| formula | space group | case | method | remark | total spin magnetic moment of the cell [μB] | maximum site-projected spin moment [μB] |
|---|---|---|---|---|---|---|
| MgZrGe2O7 | C2 | neutral O interstitial, 33-atom cell | DFT-PBEsol | - | 2 | 1.191 |
| Ba2RuAlO6 | R-3m | neutral Al vacancy (site 2 of 2), 40-atom cell | DFT-PBEsol | not the ground state; doubtful: the moment doesn't fit the electron count, so bands are partly filled on this k-mesh | 7.125 | 1.478 |